2H-WS2 (P63/mmc), N on S's site next to N on S's site, 2H polytype, at the measured lattice, charge 0, atom: W with 2 N at 2.01 Å and 4 S at 2.42 to 2.45 Å, 2.0 Å from the defect by PBEsol ΔSCF on r²SCAN geometries (remark: such values missed their lab check, which had only other elements) => W 4f core-electron binding energy shift (ΔCEBE) relative to the pristine lattice 0.08 eV
2H-WSe2, P_{Se}-Cl_{Se} complex, 2H polytype, at the measured lattice, charge 0, atom: W with 1 P at 2.43 Å, 1 Cl at 2.47 Å and 4 Se at 2.51 to 2.54 Å, 2.4 Å from the defect by r²SCAN ΔSCF (remark: such values missed their lab check, which had only other elements) => W 4f core-electron binding energy shift (ΔCEBE) relative to the pristine lattice 0.07 eV, initial-state component of the tungsten 4f XPS chemical shift, referenced to the defect-free host 0.06 eV, screening contribution to the W 4f binding-energy shift with respect to the pristine crystal 0.01 eV